Computed values

Cd2OTe (P3m1, no. 156), at 2 GPa
functional: DFT (PBE)
average DOS within approximately ±0.2 eV of the Fermi level: 0.252 states/eV per atom